zircon-type ZrSiO4, vacancy–phosphorus defect pair (V_Si–P_Si), charge 0, spin 1/2, about Cs symmetry, nucleus: P with 4 O at 1.53 to 1.55 Å, part of the defect, 3.4 Å from the atom with the most spin by HSE (remark: the isotropic part lacks core polarization) => isotropic component of the phosphorus-31 hyperfine tensor -0.08 MHz, dipolar ³¹P hyperfine coupling T (A∥ = A_iso + 2T) 0.75 MHz
zinc-blende gallium phosphide, hydrogen–tellurium defect pair (H_i–Te_P), charge +1, spin 1/2, about Cs symmetry, nucleus: P with 4 Ga at 2.36 to 2.37 Å, 2.36 Å from the atom with the most spin, mean of 2 alike by PBEsol on HSE06 geometries (remark: this charge is never the stable one; the isotropic part lacks core polarization; in a test radical the isotropic part was over 25% off the all-electron value) => isotropic component of the phosphorus-31 hyperfine tensor 58.1 MHz, dipolar ³¹P hyperfine coupling T (A∥ = A_iso + 2T) 11.0 MHz
zinc-blende indium phosphide, gallium replacing phosphorus, charge 0, spin 1, about C3v symmetry, nucleus: P with 4 In at 2.53 to 2.56 Å, 4.34 Å from the atom with the most spin, mean of 3 alike by PBEsol on HSE06 geometries (remark: the ground state is unsure; the isotropic part lacks core polarization; in a test radical the isotropic part was over 25% off the all-electron value) => isotropic component of the phosphorus-31 hyperfine tensor 8.22 MHz, dipolar ³¹P hyperfine coupling T (A∥ = A_iso + 2T) 5.21 MHz
4H-SiC in P63mc, P on C's site next to interstitial O, 4H polytype, charge 0, spin 1/2, on the quasi-cubic site of C, about C1 symmetry, nucleus: P with 1 O at 1.56 Å and 3 Si at 2.11 to 2.14 Å, part of the defect, 2.91 Å from the atom with the most spin by DD-PBE0 on HSE06 geometries (remark: this charge is never the stable one; probably depends on the cell's size; sensitive to the k-mesh; the isotropic part lacks core polarization) => isotropic component of the phosphorus-31 hyperfine tensor 126 MHz, dipolar ³¹P hyperfine coupling T (A∥ = A_iso + 2T) 17.4 MHz